Simulation summary

Within GGA-PBEsol, ZrHfCN [P4/mmm, no. 123] is found to have an elastic stiffness constant C33 of 563.8 GPa, an elastic stiffness constant C44 of 176.0 GPa, a max. Γ phonon freq. (computed cell) of 545.5 cm⁻¹, a ν (Hill average) of 0.200, a longitudinal acoustic velocity (polycrystalline average) of 7.156 km/s and a polycrystalline transverse sound velocity of 4.383 km/s.